Calculated properties

Task: estimate the r²SCAN + Landauer transport result for the silver-containing Σ = 3 (110) twist boundary in body-centred cubic Mo (occupying Mo lattice sites, 1.19 solutes per nm²) (remark: this method missed its lab check on pure metals' clean boundaries; may not be converged).
Answer: solute contribution to the specific grain boundary resistance 0.089 fΩ m², areal resistance 0.849 fΩ m², ⟨R⟩, average electron reflection probability 49.6 % and Landauer conductance per unit area 0.5836 ×10¹⁵ S/m²

Q: What does r2SCAN meta-GGA give for a zinc dopant on a gallium site paired with a silicon dopant on a gallium site in CuAu-I ordered In$_{0.5}$Ga$_{0.5}$As (In and Ga in alternate (001) planes (the real alloy is mostly random), charge 0, atom: Zn with 4 As at 2.46 to 2.53 Å, part of the defect)?
A: The ground-state Bader charge of Zn is 0.58 e.

Task: estimate the r²SCAN+rVV10 result for the band of the Hf-O stretch of OH bonded to Hf (mixed with the Hf-O stretch of O bonded to Hf and Si; the lower in wavenumber of 2 such; one mode per cell) at the reacting site after the step Hf-O-H* + SiH(NMe2)3 → Hf-O-SiH(NMe2)2* + HNMe2 (earlier: HfCl4 binds at O-H and loses Cl as HCl, then H2O replaces the grafted group's Cl with OH, releasing HCl (three times)) on hydroxylated α-cristobalite SiO$_2$(101) (single silanols, 4.9 OH/nm²) (computational cell 1.6 nm² in area) (remark: not checked against measurements; the product may have lower forms; less sure, as it couples to atoms that were held).
Answer: infrared intensity per cell for polarization perpendicular to the surface 12 km/mol

Task: estimate the PBEsol on rescaled r²SCAN geometries result for an unsupported 0.44-nm-thick nanosheet with (101) faces, made of zirconium trialuminide [I4/mmm, no. 139] (D0_23, 9 layers, both faces aluminum-terminated, cutting plane 0.49 Å above the next aluminum layer) (remark: the relaxation wasn't fully converged; functionals differ widely on its moments).
Answer: maximum atomic magnetic moment 0.00 Bohr magnetons

Task: estimate the HSE06 ΔSCF on r²SCAN geometries result for an In atom (with a share of the trapped electrons; neighbours O at 2.22, 2.26, 2.32 and 2.35 Å; nearest metal Zn at 2.97 Å; 1.72 Å from the defect) at an O vacancy (charge 0; the missing O was bonded to 3 In and 1 Zn; nearest metals In at 1.7 Å, Zn at 1.8 Å, In at 2.1 Å, In at 2.6 Å and Zn at 3.5 Å) in non-crystalline In–Ga–Zn oxide with [In]:[Ga]:[Zn] = 2:1:2 (remark: not checked against measurements; a learned potential made the glass).
Answer: In 3d core-level binding energy shift relative to the In average in the defect-free film -0.12 eV

Task: estimate the HSE06 on r²SCAN geometries result for an O atom (bonded to 1 Ga and 3 Zn; 3.30 Å from the defect) at an O vacancy (charge 0; the missing O was bonded to 4 Zn; nearest metals Zn at 1.6 Å, Zn at 1.7 Å, Zn at 1.7 Å, Zn at 2.0 Å and Zn at 3.1 Å) in amorphous gallium zinc oxide with an atomic Ga:Zn ratio of 1:5 (remark: such values missed their lab check; a learned potential made the glass).
Answer: nuclear quadrupole coupling constant C_Q of ¹⁷O 4.03 MHz

Task: estimate the ωB97M-V//ωB97X-D3(BJ) result for gaseous AsMe2(NEt2) (name: (diethylamino)dimethylarsine).
Answer: N 2p contribution to the orbital from which the electron is removed in vertical ionisation 68 %, C 2p contribution to the orbital from which the electron is removed in vertical ionisation 15 %, H 1s contribution to the orbital from which the electron is removed in vertical ionisation 9 % and root-mean-square (RMS) radius of the orbital from which the electron is removed in vertical ionization 1.7 angstrom

Q: What does rev-vdW-DF2 give for the band of the bend of CH bonded to two C and Hf (mixed with the rock of CH3 bonded to N; the 3rd highest in wavenumber of 6 such; 2 modes per cell) at the reacting site after the step Si-H* + HfCp(NMe2)3 → Si-Hf(C5H5)(NMe2)2* + HNMe2 on hydrogen-terminated silicon (100)-(2×1) with one hydrogen atom at each end of every dimer (computational cell 1.2 nm² in area) (remark: not checked against measurements; the product may have lower forms)?
A: The infrared intensity per cell for polarization perpendicular to the surface is 0.7 km/mol.

Q: What does HSE06 hybrid DFT give for a manganese dopant on a molybdenum site in 2H-molybdenum(IV) selenide?
A: The Mn–Se nearest-neighbour bond length for charge +1 is 2.47 angstrom, the displacement of Mn from the lattice site in charge state +1 is 0.01 angstrom, the Mn–Se nearest-neighbour bond length for charge 0 is 2.46 angstrom, the displacement of Mn from the lattice site in charge state 0 is 0.10 angstrom, the Mn–Se nearest-neighbour bond length for charge -1 is 2.46 angstrom and the displacement of Mn from the lattice site in charge state -1 is 0.10 angstrom.

Q: What does HISS give for O vacancy near the amorphous HfO$_2$/amorphous In$_2$O$_3$ interface (2-coordinated site (all Hf) in a-HfO$_2$, 5.4 Å away from interface 1, E$_F$ at the top of the a-In$_2$O$_3$ valence band, μ set by molecular O$_2$) (remark: one site in one model; a nearby site is lower; a lower state of another sort isn't counted; not converged with the cell's size; a lower structure may be missing; not checked against measurements)?
A: The defect formation energy E$_f$ for q = +2 is -1.29 eV.

Task: estimate the RPBE on rescaled PBEsol geometries result for the (5 $\bar{1}$ 1) facet of nickel [Fm$\bar{3}$m, no. 225] (unreconstructed (100) vicinal) (remark: not checked against measurements).
Answer: surface formation energy 2.04 J m-2

Q: What does PBEsol on r²SCAN geometries give for Cd migration by the vacancy mechanism in OsAl [Pm-3m] (on Os's site, paired with a vacancy of Os) (remark: not checked against measurements; an upper bound; activation energies built on it missed their lab check)?
A: The migration barrier in all three dimensions is 3.14 eV and the E$_{saddle}$,max (solute hops) − E$_{min}$ (solute–vacancy pair) is 1.87 eV.

Q: What does rev-vdW-DF2 give for NO/Ir(100) (slab area 1.19 × 10⁻¹⁴ cm² per cell) (remark: a forced packing, past saturation)?
A: The Φ at 14.3 adsorbates per nm² is 5.70 eV, the q$_{Bader}$ per adsorbate (average, 14.3 nm⁻²) is -0.34 e, the Φ at 15.1 adsorbates per nm² is 6.00 eV and the q$_{Bader}$ per adsorbate (average, 15.1 nm⁻²) is -0.33 e.

Q: What does RPBE//r²SCAN+rVV10 give for the reaction OH(surface) + 1/2 F2(g) → F(surface) + 1/2 O2(g) + 1/2 H2(g) on Ge(100)-(2×1) with one OH and one H on each dimer, all OH on the same side of the dimer row, after replacing 1.6 OH per nm² by F (periodic surface cell, 1.28 nm² in area) (remark: r2SCAN+rVV10 missed its lab check on metals)?
A: The coverage-averaged reaction energy, 0 → this coverage is -0.66 eV.

Q: What does DFT (PBEsol) give for a 3-atom Pt cluster on the bare TiC(100) surface (lowest-energy structure found, unreacted with the surface) (remark: the same calculation in r2SCAN+rVV10 missed its lab check)?
A: The energy gain per atom on clustering of isolated adatoms (positive if clustering is favourable) is 0.52 eV, the energy required to detach a single atom from the cluster onto the bare surface as an isolated adatom is 0.92 eV and the energy per metal atom referenced to the bulk phase of the metal is 0.75 eV.

Q: What does HSE06 hybrid DFT give for an aluminum dopant on a carbon site in 4H-carborundum [P6$_3$mc, no. 186] (h configuration on the C sublattice, M(q = +1) = 2 μ_B, M(q = 0) = 1 μ_B) (remark: the same atoms are lower as another defect; the spin is unsure; such barriers missed their lab check, and real ones can be far lower)?
A: The electron capture barrier from Marcus theory (initial charge state +1) is 1.35 eV and the ΔE$_b$ for h⁺ capture (Marcus), initial charge state 0 is 0.61 eV.

Task: estimate the rev-vdW-DF2 result for the reaction Cu(dmap)2* → Cu(dmap)* + dmap* on Al/Cu-terminated θ-CuAl2(101) (dmap: 1-dimethylamino-2-propoxide) (remark: it probably has a faster way to split).
Answer: Cu-N bond length in the transition state (breaking bond) 2.89 angstrom, ν$_{imag}$ of the transition state (magnitude, slab frozen) 37 1/cm, q$_{ads}$(TS), net Bader charge -1.42 e and zero-point energy contribution to the forward activation barrier -0.01 eV

Q: What does r2SCAN meta-GGA give for self-trapped holes (a peroxide at charge +2) in amorphous Ga-Zn oxide (Ga:Zn = 1:1) (E$_F$ at the bottom of the conduction band, pristine film as reference) (remark: a learned potential made the glass; not checked against measurements, and a related check on crystals missed)?
A: The site-to-site scatter (1σ) in formation energy at the VBM, charge +2 is 0.47 eV.

Q: What does r²SCAN on r²SCAN+rVV10 geometries give for the adsorbed product of the step AlCl3 → AlCl2* + Cl* on clean Al(111) surface (at a coverage of 0.91/nm²) (remark: the product may have lower forms)?
A: The work function after adsorption is 5.02 eV.

Q: What does r2SCAN meta-GGA give for an iodine dopant on a tellurium site in cadmium(II) telluride (charge +1, atom: Cd with 3 Te at 2.79 to 2.80 Å and 1 I at 3.11 Å, 3.1 Å from the defect)?
A: The ground-state Bader charge of Cd is 0.62 e and the Cd Bader charge variation ΔQ with respect to the perfect lattice is 0.02 e.

Task: estimate the r²SCAN molecular dynamics result for the recoil ejection of Hf from the surface of adsorbate-free monoclinic HfO$_2$($\bar{1}$11) (kick 25° from the outward normal at a random open azimuth to the Hf atom, which has 6 Hf-O bonds to the surface and lies 0.91 Å below the highest atom, 1.31 nm² cell at 0 K, one trajectory after a recoil of 28.91 eV, the departing fragment being the kicked atoms with any ligands that hung on them, less any that have broken away) (remark: may be off, as the trajectory didn't conserve energy well).
Answer: rise of the departing fragment at a time of 11.1 fs 0.55 angstrom, rise of the departing fragment at a time of 21.53 fs 1.04 angstrom, rise of the departing fragment at a time of 32.93 fs 1.54 angstrom, rise of the departing fragment at a time of 44.68 fs 2.01 angstrom, rise of the departing fragment at a time of 59.83 fs 2.57 angstrom and rise of the departing fragment at a time of 74.12 fs 3.02 angstrom

Q: What does PBE0-D3(BJ)/SMD//B3LYP-D4 with 12 explicit outer waters give for the aqueous half-reaction [WO2Cl(OH)(H2O)2] + e⁻ ⇌ [WOCl(OH)3(H2O)]⁻ (remark: the method's mean absolute error on like measurements is 0.19 V)?
A: The E° vs SHE is -0.49 V.

Q: What does ωB97M-V/C-PCM//B3LYP-D4 give for In–O bond cleavage in In(OH)$_2$(H$_2$O)-OIn(OH)$_2$(H$_2$O) (a cluster model of In$_2$O$_3$) by H$_3$PO$_4$ in aqueous solution (1 M etchant, 3 more waters treated explicitly, bond from the metal to the incoming group forms first) (remark: this method missed its lab check; the metal has fewer neighbors than in many solids, so may react far more easily than its film; the metal may hold too few waters; ωB97M-V's barriers on metals are below measured ones; forms with a further bridge, which can be much lower, were left out)?
A: The Gibbs free energy barrier at 25 °C (largest rise from the reactants or any preceding minimum) is 41.7 kJ mol⁻¹ and the log10 of the pseudo-first-order Eyring rate constant per bond in s⁻¹ at 25 °C and 1 mol/L etchant is 5.5.

Q: What does PBEsol on HSE06 geometries give for Al on Si's site next to Ti on Hf's site in HfSiO4 [I41/amd] (charge 0, spin 1/2, about Cs symmetry, nucleus: O with 1 Si at 1.63 Å and 2 Hf at 2.11 to 2.29 Å, 2.85 Å from the atom with the most spin, mean of 2 alike) (remark: the sign means little, as η is near 1)?
A: The ¹⁷O quadrupole coupling constant is 2.34 MHz.